formula  space group  method  remark  density of states within about 0.4 eV of the Fermi level [states/eV per atom]
RuNb2  #69  r2SCAN+D3(BJ)-ATM+SOC  doubtful: the average over energy may be far from the value at the Fermi level itself, and can even change the other way  0.833